Computed values

formula	symmetry	system	method	energy relative to the unstrained cell [meV/atom]	mean in-plane stress, positive in tension [GPa]
tetragonal GeSc<sub>2</sub>Se<sub>2</sub>Te<sub>2</sub>	I-4m2	-3.6% equibiaxial strain in (001)	PET-OMat-S (machine-learned potential)	34.11	-6.291